Formula	System	Theory	Remark	Result
tetragonal (P42/nmc) Hf0.5Zr0.5O2:Sr with Sr at a cation-site fraction of 3.12% and compensating V_O at an O-site fraction of 1.56%	lattice-matched to the polar phase's (111) plane under +3% biaxial strain, own minimum-energy orientation, cation disorder from a single Zr16Hf15SrO63 SQS	r2SCAN+rVV10	not checked against measurements; the tetragonal cell is distorted, and is tetragonal only on average	short lattice constant of the pseudocubic cell 5.128 Å; intermediate axis length of the pseudocubic unit cell 5.154 Å; max(a_pc, b_pc, c_pc) 5.235 Å
a-InGaZnO4 (cooling rate 270 K/ps)	O atom (bonded to 1 In, 1 Ga and 1 Zn; 2.55 Å from the defect) at interstitial H (charge -1; as H on metal; nearest metals Ga at 1.6 Å, Zn at 2.3 Å, Zn at 2.5 Å, In at 3.1 Å and Ga at 3.1 Å)	LAK on r2SCAN geometries	such values missed their lab check; a learned potential made the glass; usually not the lowest form at this charge; the sign means little, as η is near 1	¹⁷O C_Q -3.46 MHz